Calculated properties

Ti3Pt2NiSi3 in Cc, monoclinic; SevenNet-l3i5 (machine-learned potential); transverse speed of sound in a polycrystal: 2.552 km/s; elastic Debye temperature: 338.7 K
MgAgAlSe3 in Cm, monoclinic; DFT-PBEsol; transverse speed of sound in a polycrystal: 1.861 km/s; elastic Debye temperature: 214.2 K
EuAuTeF in P4/nmm, tetragonal; DFT-PBEsol; transverse speed of sound in a polycrystal: 1.173 km/s; elastic Debye temperature: 143.7 K
CaYFe2O5 in P4/mmm, tetragonal; DFT-PBEsol; transverse speed of sound in a polycrystal: 3.468 km/s; elastic Debye temperature: 516.0 K
SrCaZnP2 in Cmc21; DFT-PBEsol; transverse speed of sound in a polycrystal: 3.092 km/s; elastic Debye temperature: 360.7 K
Ti2SiGeO8 in I-4m2, tetragonal; DFT-PBEsol; transverse speed of sound in a polycrystal: 4.527 km/s; elastic Debye temperature: 699.0 K
BaSrCaPbSe4 in P-1, P-1 order; PET-MAD-S 1.6+D3(BJ) (machine-learned potential); transverse speed of sound in a polycrystal: 2.334 km/s; elastic Debye temperature: 247.7 K
FeIr2Al4 in P42/mmc, tetragonal; MACE-MPA-0 (machine-learned potential); transverse speed of sound in a polycrystal: 3.325 km/s; elastic Debye temperature: 452.3 K
Sc4AgZn2Al in C2, monoclinic; PET-MAD-S 1.6 (machine-learned potential); transverse speed of sound in a polycrystal: 2.982 km/s; elastic Debye temperature: 368.4 K
Fe7Pd in I4/mmm, tetragonal; DFT-r2SCAN; transverse speed of sound in a polycrystal: 2.938 km/s; elastic Debye temperature: 424.7 K
LaRuIrAsP in C222; PET-MAD-S 1.6 (machine-learned potential); transverse speed of sound in a polycrystal: 2.030 km/s; elastic Debye temperature: 255.4 K
Li3NpS4 in Fmmm, orthorhombic; DFT-PBEsol; transverse speed of sound in a polycrystal: 2.488 km/s; elastic Debye temperature: 315.3 K